| Crystal | Symmetry | Case | Theory | Remark | Result |
|---|---|---|---|---|---|
| (110)-oriented Zr2NbAu surface | P4/mmm | t_film = 7.3 Å | HSE06 | - | work function φ 4.05 eV |
| (110)-oriented V8Co surface | I4/mmm | t_film = 6.2 Å | r2SCAN+rVV10 | - | surface energy γ 3.29 J/m^2 |
| MgSiO3 post-perovskite | Cmcm | substitutional Nb impurity at the Mg site (NbMg), 1 in every 12 substituted | HSE06 | - | substitution energy 5.11 eV |
| Ag3Te | Pm-3m | Au substituting for Ag, 1 in 24 | PBEsol | - | substitution energy 0.08 eV |
| PdRh3Ni4As2P2 | I4mm | - | PET-OMat-S (machine-learned potential) | - | modulus of rigidity (Hill average) 58.25 GPa; E_VRH 158.9 GPa; highest Γ-point phonon frequency of the simulation cell 424.5 cm^-1; Rh2Ni2AsP–Pd2Ni2AsP mixing energy (P4mm endmembers as reference) -1.294 meV/atom; Hill-averaged Poisson ratio 0.364; longitudinal wave speed c_L in a polycrystal 5.431 km/s |
| K2SnSeTe | P-1 | neutral K vacancy (VK) (6-fold site), 30-site supercell | PBEsol+D3(BJ) | - | calculated widest band gap in the vicinity of the Fermi level 0.840 eV; calculated HOMO-LUMO gap 0.000 eV |
| MoRh2Zn | P4/mmm | (110) surface, 5.9 Å film | HSE06 | doubtful: it includes the strain energy of another functional's geometry | surface energy γ 2.45 J/m^2 |
| (100)-oriented In2GaAs3 surface | Cmc21 | t_film = 12.3 Å | PBEsol | - | surface energy γ 0.49 J/m^2 |